r2SCAN meta-GGA gives LiSbO3 [R-3] a density of 5.18 g/cm^3, an energy above the convex hull of competing phases of 30 meV/atom and an atomization energy per atom of 4.35 eV atom⁻¹.
r2SCAN+rVV10 predicts that Nb$_{3}$Te$_{2}$ [C2/m] has a Wulff-shape surface energy Σγ_hkl A$_{hkl}$/ΣA_hkl of 0.67 J/m2, a largest {hkl} Wulff area fraction of 46 %, a flatness of the crystal's equilibrium form of 1.4, an elongation ratio of the Wulff shape of 1.91, a sphericity of the equilibrium crystal shape of 0.80 and a ΔE$_{f}$ (5 nm particle) of -0.198 eV atom⁻¹.
derived from HSE06, and from the study of self-trapping (r2SCAN, with the carrier's self-interaction removed), with any spin-orbit correction predicts that Ag$_{2}$SeF$_{6}$ [P4$_{2}$/mnm] has a calculated electron polaron level relative to the valence band maximum, with any spin-orbit correction to E$_{g}$ of 1.06 eV.
r2SCAN+rVV10 gives Li$_{2}$InAlS$_{4}$ [I$\bar{4}$] a formation energy of the most stable exchange antisite pair of 0.11 eV.
r2SCAN+rVV10 gives CuScS2 [P3m1] a compression modulus of 94 GPa.
r2SCAN+U predicts that NaCr$_{3}$O$_{8}$ [C2/m] has a compression modulus of 45 GPa.
RPBE gives Tc$_{3}$Ni(10$\bar{1}$0) surface [P6$_{3}$/mmc] a DFT (RPBE) adsorption energy for H* of -0.47 eV, an OH adsorption energy (RPBE) of -0.35 eV and a RPBE adsorption energy of H relative to that of OH of -0.12 eV.
r2SCAN meta-GGA gives YNi$_{9}$Zn$_{2}$ [P4/mbm] a volume of 12.4 Å^3/atom.